crystal	space group	method	remark	ΔH_f [eV/atom]
As2In5N2P	R3m, rhombohedral	HSE06 hybrid DFT	-	0.05
AlB4N3P2	R3m, rhombohedral	PET-OMAD-S (machine-learned potential)	-	-0.60
InSiTe3	R-3	PET-OMAD-S+D3(BJ) (machine-learned potential)	-	-0.17
Sr2AgAuCu2Si4	C222	DFT-LDA	doubtful: it includes the strain energy of another functional's geometry	-0.43